{"compound": "amorphous indium zinc tungsten oxide (In₀.₅₅Zn₀.₃₅W₀.₁O₁.₄₇₅)", "method": "r2SCAN+rVV10", "remark": "a learned potential made the glass", "mass density [g/cc]": 6.624, "Young's modulus [GPa]": 97.955, "average coordination number of the cations": 5.162, "mean nearest-neighbour bond distance [Å]": 2.082, "per-atom formation energy [eV per atom]": -1.787}
{"compound": "amorphous Si64Al36 oxynitride with 10% N", "method": "r2SCAN+rVV10", "remark": "a learned potential made the glass", "mass density [g/cc]": 2.591, "Young's modulus [GPa]": 104.137, "average coordination number of the cations": 4.060, "mean nearest-neighbour bond distance [Å]": 1.693, "per-atom formation energy [eV per atom]": -2.786}
{"compound": "amorphous Sb34Ge31Te35", "method": "r2SCAN+rVV10", "remark": "a learned potential made the glass", "mass density [g/cc]": 5.77}
{"compound": "amorphous hafnium aluminum tantalum oxide (Hf₀.₄₆Al₀.₂₉Ta₀.₂₅O₁.₉₈)", "method": "r2SCAN+rVV10", "remark": "a learned potential made the glass", "mass density [g/cc]": 7.659, "Young's modulus [GPa]": 138.055, "average coordination number of the cations": 5.820, "mean nearest-neighbour bond distance [Å]": 2.010, "per-atom formation energy [eV per atom]": -3.392}